Calculated properties

When CH$_{3}$O* dissociation to CH$_{3}$* + O* at the (111) surface of molybdenum is calculated with harmonic transition-state theory on rev-vdW-DF2 (remark: this method missed its lab check on barriers), the log₁₀ of the forward rate constant k$_{f}$ (s⁻¹) at 200 °C is 0.7, the log₁₀ of the forward rate constant k$_{f}$ (s⁻¹) at 300 °C is 2.8, the log₁₀ of the forward rate constant k$_{f}$ (s⁻¹) at 400 °C is 4.3 and the log10 of the reverse rate constant in s⁻¹ at 300 °C, per site at unit coverages is -6.7.

When the reaction Ru(C2H5)Cp(CO)2* → Ru(C2H4)Cp(CO)2* + H* on Ru(10-15) is calculated with harmonic transition-state theory on r2SCAN+rVV10//rev-vdW-DF2 (remark: the same calculation in rev-vdW-DF2 missed its lab check on barriers), the log₁₀ of the forward rate constant k$_{f}$ (s⁻¹) at 200 °C is 1.0, the log₁₀ of the forward rate constant k$_{f}$ (s⁻¹) at 300 °C is 3.0, the log₁₀ of the forward rate constant k$_{f}$ (s⁻¹) at 400 °C is 4.4, the log10 of the reverse rate constant in s⁻¹ at 300 °C, per site at unit coverages is -14.5 and the log10 of the reactive sticking coefficient at 300 °C is 0.0.

When CHC(CF$_{3}$)O* + O* → CC(CF$_{3}$)O* + OH* on Rh(211) is calculated with harmonic transition-state theory on rev-vdW-DF2 (remark: this method missed its lab check on barriers), the log10 k$_{fwd}$ (s⁻¹ per site, unit coverages) at 200 °C is 6.0, the log10 k$_{fwd}$ (s⁻¹ per site, unit coverages) at 300 °C is 7.2, the log10 k$_{fwd}$ (s⁻¹ per site, unit coverages) at 400 °C is 8.1 and the log10 of the reverse rate constant in s⁻¹ at 300 °C, per site at unit coverages is 0.6.

We ran harmonic transition-state theory on optB88-vdW//rev-vdW-DF2 on the reaction Al(N(CH3)2)(MeCp)* → Al(MeCp)* + N(CH3)2* on Al/Sc-terminated Al3Sc(111) (remark: the same calculation in rev-vdW-DF2 missed its lab check on barriers) and found that its log₁₀ of the forward rate constant k$_{f}$ (s⁻¹) at 200 °C is 6.0, its log₁₀ of the forward rate constant k$_{f}$ (s⁻¹) at 300 °C is 7.3, its log₁₀ of the forward rate constant k$_{f}$ (s⁻¹) at 400 °C is 8.2 and its log10 of the reverse rate constant in s⁻¹ at 300 °C, per site at unit coverages is 8.9.

We ran harmonic transition-state theory on rev-vdW-DF2 on TaI$_{5}$(a) + Si(a) → TaI$_{4}$(a) + SiI(a) on TaSi$_{2}$(10-12) (Si-terminated) (remark: this method missed its lab check on barriers; a lower path, on which other bonds change too, may exist; the barrier may be far too high, as the path may not begin at the reactant's lowest pose) and found that its log10 k$_{fwd}$ (s⁻¹ per site, unit coverages) at 200 °C is 2.9, its log10 k$_{fwd}$ (s⁻¹ per site, unit coverages) at 300 °C is 4.7, its log10 k$_{fwd}$ (s⁻¹ per site, unit coverages) at 400 °C is 5.9 and its log10 of the reverse rate constant in s⁻¹ at 300 °C, per site at unit coverages is -4.7.

When the reaction Ni(CH3CH(CH2)CH3)(tmeda)Cl* + H* → Ni(tmeda)Cl* + CH3CH(CH3)CH3* on Al/Ni-terminated NiAl(110) (tmeda: tetramethylethylenediamine) is calculated with harmonic transition-state theory on r2SCAN+rVV10//rev-vdW-DF2 (remark: the same calculation in rev-vdW-DF2 missed its lab check on barriers; further bonds break past the saddle), the log10 k$_{fwd}$ (s⁻¹ per site, unit coverages) at 200 °C is 5.6, the log10 k$_{fwd}$ (s⁻¹ per site, unit coverages) at 300 °C is 7.0, the log10 k$_{fwd}$ (s⁻¹ per site, unit coverages) at 400 °C is 8.0 and the log10 of the reverse rate constant in s⁻¹ at 300 °C, per site at unit coverages is -6.0.

We ran harmonic transition-state theory on r2SCAN+rVV10//rev-vdW-DF2 on IrH(PF$_{3}$)$_{2}$(a) → IrH(PF$_{3}$)(a) + PF$_{3}$(a) on the iridium (111) surface (remark: the same calculation in rev-vdW-DF2 missed its lab check on barriers; the saddle has no imaginary mode on a rigid slab) and found that its log₁₀ of the forward rate constant k$_{f}$ (s⁻¹) at 200 °C is 8.8, its log₁₀ of the forward rate constant k$_{f}$ (s⁻¹) at 300 °C is 9.4, its log₁₀ of the forward rate constant k$_{f}$ (s⁻¹) at 400 °C is 9.8 and its log10 of the reverse rate constant in s⁻¹ at 300 °C, per site at unit coverages is 8.0.

We ran harmonic transition-state theory on optB88-vdW//rev-vdW-DF2 on the surface reaction Mo(NH)F$_{4}$(ads) → MoF$_{4}$(ads) + NH(ads) on Mo/N-terminated β-Mo$_{2}$N(001) (remark: the same calculation in rev-vdW-DF2 missed its lab check on barriers) and found that its log₁₀ of the forward rate constant k$_{f}$ (s⁻¹) at 200 °C is -2.4, its log₁₀ of the forward rate constant k$_{f}$ (s⁻¹) at 300 °C is 0.3, its log₁₀ of the forward rate constant k$_{f}$ (s⁻¹) at 400 °C is 2.2 and its log10 of the reverse rate constant in s⁻¹ at 300 °C, per site at unit coverages is -1.1.

We ran harmonic transition-state theory on optB88-vdW//rev-vdW-DF2 on the reaction Mo((CH3)3CN)2* → Mo((CH3)3CN)* + (CH3)3CN* on Si-terminated tetragonal MoSi2(112) (remark: the same calculation in rev-vdW-DF2 missed its lab check on barriers; the saddle has no imaginary mode on a rigid slab; a much lower path may exist) and found that its log₁₀ of the forward rate constant k$_{f}$ (s⁻¹) at 200 °C is -0.7, its log₁₀ of the forward rate constant k$_{f}$ (s⁻¹) at 300 °C is 1.5, its log₁₀ of the forward rate constant k$_{f}$ (s⁻¹) at 400 °C is 3.1 and its log10 of the reverse rate constant in s⁻¹ at 300 °C, per site at unit coverages is -0.1.

When the reaction SiCl3CH3* → SiCl2CH3* + Cl* on Si-terminated CoSi2(111) is calculated with harmonic transition-state theory on rev-vdW-DF2 (remark: this method missed its lab check on barriers), the log₁₀ of the forward rate constant k$_{f}$ (s⁻¹) at 200 °C is 1.5, the log₁₀ of the forward rate constant k$_{f}$ (s⁻¹) at 300 °C is 3.3, the log₁₀ of the forward rate constant k$_{f}$ (s⁻¹) at 400 °C is 4.6, the log10 of the reverse rate constant in s⁻¹ at 300 °C, per site at unit coverages is -1.8 and the log10 of the reactive sticking coefficient at 300 °C is -9.6.

When the elementary step SiF$_{2}$I* → SiF$_{2}$* + I* at the Co/Si-terminated (100) surface of CoSi is calculated with harmonic transition-state theory on rev-vdW-DF2 (remark: this method missed its lab check on barriers), the log₁₀ of the forward rate constant k$_{f}$ (s⁻¹) at 200 °C is 10.8, the log₁₀ of the forward rate constant k$_{f}$ (s⁻¹) at 300 °C is 11.2, the log₁₀ of the forward rate constant k$_{f}$ (s⁻¹) at 400 °C is 11.4 and the log10 of the reverse rate constant in s⁻¹ at 300 °C, per site at unit coverages is 12.0.

When the surface reaction CNH$_{2}$_ads → NH$_{2}$_ads + C$_{ads}$ at the Al-terminated (100) surface of RuAl is calculated with harmonic transition-state theory on r2SCAN+rVV10//rev-vdW-DF2 (remark: the same calculation in rev-vdW-DF2 missed its lab check on barriers), the log₁₀ of the forward rate constant k$_{f}$ (s⁻¹) at 200 °C is 6.7, the log₁₀ of the forward rate constant k$_{f}$ (s⁻¹) at 300 °C is 7.9, the log₁₀ of the forward rate constant k$_{f}$ (s⁻¹) at 400 °C is 8.8 and the log10 of the reverse rate constant in s⁻¹ at 300 °C, per site at unit coverages is 0.8.

We ran harmonic transition-state theory on rev-vdW-DF2 on the reaction AlH3* + CuI* → AlH3I* + Cu* on Cu(111) (remark: this method missed its lab check on barriers; close to its periodic image, so may depend on the cell's size; the barrier may be too low, as DFT didn't follow the whole path; a lower minimum lies just before the saddle; no saddle was found on the path) and found that its log10 k$_{fwd}$ (s⁻¹ per site, unit coverages) at 200 °C is 10.0, its log10 k$_{fwd}$ (s⁻¹ per site, unit coverages) at 300 °C is 10.6 and its log10 k$_{fwd}$ (s⁻¹ per site, unit coverages) at 400 °C is 11.1.

We ran harmonic transition-state theory on r2SCAN+rVV10//rev-vdW-DF2 on CH$_{3}$O* dissociation to CH$_{3}$* + O* at the (111) surface of nickel (remark: the same calculation in rev-vdW-DF2 missed its lab check on barriers) and found that its log₁₀ of the forward rate constant k$_{f}$ (s⁻¹) at 200 °C is -2.7, its log₁₀ of the forward rate constant k$_{f}$ (s⁻¹) at 300 °C is 0.0, its log₁₀ of the forward rate constant k$_{f}$ (s⁻¹) at 400 °C is 2.0 and its log10 of the reverse rate constant in s⁻¹ at 300 °C, per site at unit coverages is -3.1.

We ran harmonic transition-state theory on RPBE//rev-vdW-DF2 on scission of SiCl$_{2}$I* into SiCl$_{2}$* and I* on Si-terminated MnP-type RhSi(011) (cell axes ordered b < a < c) and found that its log₁₀ of the forward rate constant k$_{f}$ (s⁻¹) at 200 °C is 12.0, its log₁₀ of the forward rate constant k$_{f}$ (s⁻¹) at 300 °C is 12.0, its log₁₀ of the forward rate constant k$_{f}$ (s⁻¹) at 400 °C is 12.1 and its log10 of the reverse rate constant in s⁻¹ at 300 °C, per site at unit coverages is 8.0.

When the reaction cyclo[CCCHCHCH]* → CHCHCHCC* on Al-terminated θ-CuAl2(001) is calculated with harmonic transition-state theory on RPBE//rev-vdW-DF2 (remark: the surface itself rearranges), the log₁₀ of the forward rate constant k$_{f}$ (s⁻¹) at 200 °C is -4.2, the log₁₀ of the forward rate constant k$_{f}$ (s⁻¹) at 300 °C is -1.1 and the log₁₀ of the forward rate constant k$_{f}$ (s⁻¹) at 400 °C is 1.1.